| crystal | symmetry | theory | theoretical band gap [eV] |
|---|---|---|---|
| GaAlS3 | Cc | r2SCAN+D4 | 2.87 |